rocksalt scandium nitride (Fm$\bar{3}$m, cubic); DFT (PBE); density of states N(E) averaged over approximately E$_{F}$ ± 0.2 eV: 0.021 states/eV per atom
MgCo4S6 (R-3); PET-OMat-S (machine-learned potential); lowest zone-center optical phonon frequency (negative if imaginary): 154.7 1/cm